First-principles data

Within PBE0-D3(BJ) on r²SCAN+rVV10 geometries, one HCl molecule in a-SiO2 (remark: not checked against measurements; a learned potential made the glass) is found to have a barrier to permeation (highest point of the easiest path through the glass, relative to the free gas, median over 5 cells) of 1.22 eV and a barrier to diffusion (highest point of the easiest path through the glass, relative to the lowest site, median over 5 cells) of 1.67 eV.
One H2O molecule in glassy SiO_x at x = 1.75 (Si40O70 structural model) (at the bottleneck of one simulation cell, within a ring of 7 Si and 6 O, centered 2.37 Å from the nearest atom of the unperturbed glass, shortest contact H···O 1.94 Å) was studied in r²SCAN on r²SCAN+rVV10 geometries (remark: not checked against measurements; the glass is a bond-switching model), where its barrier to permeation (highest point of the easiest path through the glass, relative to the free gas) equals 0.14 eV and its barrier to diffusion (highest point of the easiest path through the glass, relative to the lowest site) equals 0.58 eV.
One He atom in a-Zr2Al2O7 (migration bottleneck of one amorphous cell, 2 Al, 2 Zr and 4 O in the ring, nearest atom of the unperturbed glass 1.59 Å from the centre, shortest contact He···Al = 1.74 Å) was studied in rev-vdW-DF2 on r²SCAN+rVV10 geometries (remark: not checked against measurements; a learned potential made the glass; bonds of the glass change), where its barrier to permeation (highest point of the easiest path through the glass, relative to the free gas) equals 2.10 eV and its barrier to diffusion (highest point of the easiest path through the glass, relative to the lowest site) equals 1.57 eV.
Within r²SCAN+rVV10, one Cl2 molecule in borophosphosilicate glass with three B and two P to 14 Si (modelled as Si28B6P4O75) (at one cell's bottleneck, in a ring of 8 Si, 1 P and 9 O atoms, centred 2.29 Å from the nearest atom of the undisturbed glass, closest contact Cl to O 2.68 Å) (remark: not checked against measurements; the glass is a bond-switching model; bonds of the glass change; a lower path may be missing) is found to have a barrier to permeation (highest point of the easiest path through the glass, relative to the free gas) of 1.96 eV, a barrier to diffusion (highest point of the easiest path through the glass, relative to the lowest site) of 2.57 eV and a zero-point correction to the barrier to permeation of 0.05 eV.